DFT results

Formula & Space group & Case & Theory & Bulk elastic modulus [GPa] \\
\hline
NbVF6 & Fm-3m & - & PBE & 84 \\
ordered K1.5Na0.5P3 & F222, #22 & - & r²SCAN+rVV10 & 22 \\
LiNaB2O4 & I-4, #82 & - & r²SCAN+rVV10 & 163 \\
thallium silver europium telluride TlAg2EuTe4 & P4mm, #99 & - & r²SCAN+rVV10 & 39 \\
sodium gold thallium arsenide NaAu3Tl2As2 & R3m, #160 & - & r²SCAN+rVV10 & 40 \\
lanthanum mercury nitride La9Hg3N4 & P4/mmm, #123 & NM calculation & r2SCAN & 75 \\
GdCoAl3 & Pm-3m & - & r2SCAN & 93 \\
VMoCr2Ge & R3m & no spin & r2SCAN & 237 \\